Simulation summary

GaTi₂C MAX phase (P6₃/mmc), (101̄0) slab, d_slab = 7.9 Å; DFT-LDA; work function 3.9 eV